First-principles data

DFT-PBEsol gives a neutral vanadium vacancy defect (Va_{V}) in Nb2VN3 [R32, #155] (supercell of 24 atoms) a density of states N(E) averaged over approximately EF ± 0.4 eV of 0.285 states/eV per atom.
OFR2 gives UMoN4 [P4/mmm, #123] a density of states N(E) averaged over approximately EF ± 0.4 eV of 0.594 states/eV per atom.
DFT-r2SCAN gives a neutral Ag vacancy defect (VAg) (site 1 of 4) in Sr3Ag8Sn [Cm, #8] (supercell of 36 atoms) a density of states N(E) averaged over approximately EF ± 0.4 eV of 0.389 states/eV per atom.
DFT-HSE06 gives a Hg-for-Zn substitution (HgZn) in CaAu2AgZn2 [P-3m1, #164] (on 1 of 12 sublattice sites) a density of states N(E) averaged over approximately EF ± 0.4 eV of 0.318 states/eV per atom.
DFT-HSE06 predicts that a neutral Al interstitial in Y8GaAl2 [P-1] (33-atom cell) has a density of states N(E) averaged over approximately EF ± 0.4 eV of 0.710 states/eV per atom.
HISS gives TiAgAl2 [P4mm] a density of states N(E) averaged over approximately EF ± 0.4 eV of 0.398 states/eV per atom.
DFT-r2SCAN predicts that Ti4InBiN2 [P-6m2, #187] has a density of states N(E) averaged over approximately EF ± 0.4 eV of 0.607 states/eV per atom.
DFT-r2SCAN predicts that neutral antisite Ti on the Hf sublattice (TiHf) (site 1 of 2) in Hf4ZrTiN6 [P3, #143] (supercell of 36 atoms) has a density of states N(E) averaged over approximately EF ± 0.4 eV of 0.288 states/eV per atom.
r²SCAN-L gives ZrRuCoGa [F-43m] a density of states N(E) averaged over approximately EF ± 0.4 eV of 0.264 states/eV per atom.
DFT-PBEsol gives Ru10CuRh5Pt4 [P3m1, #156] (widely separated impurity pair) a density of states N(E) averaged over approximately EF ± 0.4 eV of 1.119 states/eV per atom and a pair interaction energy (negative = attractive) of 0.000 eV.
DFT-r2SCAN gives a Fe-for-Mn substitution (FeMn) in Mn3Co [P6_3/mmc, #194] (on 1 of 18 sublattice sites) a density of states N(E) averaged over approximately EF ± 0.4 eV of 1.039 states/eV per atom.
DFT-r2SCAN predicts that Ti3C2O [C2/m] has a density of states N(E) averaged over approximately EF ± 0.4 eV of 0.328 states/eV per atom.
rMS-RPBEl gives an Au-for-Pd substitution (AuPd) (next to 10 Pd and 2 Sn) in Pd5Sn [R32, #155] (on 1 of 20 sublattice sites) a density of states N(E) averaged over approximately EF ± 0.4 eV of 0.723 states/eV per atom.
optB88-vdW gives La6Sc3Pd2Ir10Sb9 [C222] (close pair) a density of states N(E) averaged over approximately EF ± 0.4 eV of 0.661 states/eV per atom.
DFT-r2SCAN gives SrMgAg5 [I-4m2, #119] a density of states N(E) averaged over approximately EF ± 0.4 eV of 0.343 states/eV per atom.
DFT-PBEsol gives a neutral P vacancy (5-fold site) in In2PSb [P-1] (36-atom cell) a density of states N(E) averaged over approximately EF ± 0.4 eV of 0.368 states/eV per atom.
DFT-r2SCAN predicts that a neutral O vacancy defect (Va_{O}) (next to 1 Mo, 1 Nb and 1 V) in VMo2NbO8 [Cmmm, #65] (supercell of 24 atoms) (remark: not the ground state) has a density of states N(E) averaged over approximately EF ± 0.4 eV of 0.280 states/eV per atom, a near-EF spin polarization of 27.01 %, a total spin magnetic moment of the cell of 6.015 μB and a maximum spin magnetic moment on a single atom of 1.539 μB.
HISS gives Zr substituting for Ti in Ti2In3 [P4/m] (1 in 12) a density of states N(E) averaged over approximately EF ± 0.4 eV of 0.386 states/eV per atom.
DFT-HSE06 predicts that neutral antisite Ir on the Ta sublattice (IrTa) in TaNb2Ir [P4_2/mmc, #131] (supercell of 32 atoms) has a density of states N(E) averaged over approximately EF ± 0.4 eV of 0.512 states/eV per atom.
DFT-r2SCAN predicts that RhGaO4 [I41md] has a density of states N(E) averaged over approximately EF ± 0.4 eV of 0.501 states/eV per atom.
LDA+U gives Ba2DyNbO6 [Fm-3m] a density of states N(E) averaged over approximately EF ± 0.4 eV of 0.468 states/eV per atom, a near-EF spin polarization of -87.65 % and a maximum spin magnetic moment on a single atom of 4.968 μB.
DFT-HSE06 gives a Co-for-Rh substitution (CoRh) in Y4Rh [I-42d, #122] (on 1 of 6 sublattice sites) (remark: doubtful) a density of states N(E) averaged over approximately EF ± 0.4 eV of 0.768 states/eV per atom, a near-EF spin polarization of 7.83 %, a total spin magnetic moment of the cell of 5.525 μB and a maximum spin magnetic moment on a single atom of 1.056 μB.
DFT-HSE06 predicts that YPtAg [P2_1/m, #11] has a density of states N(E) averaged over approximately EF ± 0.4 eV of 0.392 states/eV per atom.
SCAN+rVV10 predicts that ε-FeSi-type nickel monosilicide has a density of states N(E) averaged over approximately EF ± 0.4 eV of 0.337 states/eV per atom.